Calculated properties

1. Fr$_{2}$CuF$_{6}$ (Fm$\bar{3}$m), chlorine-for-fluorine substitution, 1 in every 24 substituted: r²SCAN mean nearest-neighbor distance d$_{NN}$ of the dopant site 2.170 Å, relative change in mean atomic volume 1.415 %
2. Zn$_{2}$SiF$_{8}$ (C2/m), chlorine-for-fluorine substitution (2-fold site), 1 in every 24 substituted: GGA-PBEsol mean nearest-neighbor distance d$_{NN}$ of the dopant site 2.218 Å, relative change in mean atomic volume 31.59 %
3. Fr$_{3}$MnO$_{4}$ (Imm2), chlorine-for-oxygen substitution (6-fold site), 1 in every 16 substituted: r²SCAN mean nearest-neighbor distance d$_{NN}$ of the dopant site 2.599 Å, relative change in mean atomic volume 5.720 %
4. Cu$_{2}$C$_{3}$S$_{3}$ (P$\bar{1}$), rhenium-for-sulfur substitution (site 1 of 3), 1 in every 12 substituted: GGA-PBEsol mean nearest-neighbor distance d$_{NN}$ of the dopant site 1.983 Å, relative change in mean atomic volume -4.320 %
5. Sr$_{3}$Cu$_{2}$O$_{5}$ (Immm), fluorine-for-oxygen substitution (site 2 of 3), 1 in every 25 substituted: r²SCAN (remark: doubtful: a label or description may not fit the structure that was computed) mean nearest-neighbor distance d$_{NN}$ of the dopant site 2.385 Å
6. Bi6WO12 (R-3), H substituting for O (next to 1 W), 1 in 24: r²SCAN (remark: doubtful: a label or description may not fit the structure that was computed) mean nearest-neighbor distance d$_{NN}$ of the dopant site 2.082 Å
7. Cs$_{2}$TiF$_{4}$Cl$_{2}$ (C2/m), sulfur-for-chlorine substitution, 1 in every 8 substituted: GGA-PBEsol mean nearest-neighbor distance d$_{NN}$ of the dopant site 2.419 Å
8. SrBiSe2F, Si substituting for Bi in a sheet, 1 in 4: r²SCAN mean nearest-neighbor distance d$_{NN}$ of the dopant site 2.260 Å
9. RbAgC$_{2}$ (P4/mmm), arsenic-for-carbon substitution, 1 in every 16 substituted: r²SCAN mean nearest-neighbor distance d$_{NN}$ of the dopant site 1.751 Å, relative change in mean atomic volume 1.183 %
10. ZnSiO$_{3}$ (Ibam), sulfur-for-oxygen substitution (site 1 of 3), 1 in every 24 substituted: r²SCAN mean nearest-neighbor distance d$_{NN}$ of the dopant site 2.109 Å, relative change in mean atomic volume -5.794 %
11. delafossite YCuO$_{2}$ (R$\bar{3}$m), silicon-for-oxygen substitution, doped with 12.5% silicon: HSE mean nearest-neighbor distance d$_{NN}$ of the dopant site 2.190 Å, relative change in mean atomic volume -1.555 %
12. K2N2O5 (P1), Se substituting for O (site 2 of 5), 1 in 20: HSE mean nearest-neighbor distance d$_{NN}$ of the dopant site 1.859 Å, relative change in mean atomic volume 3.577 %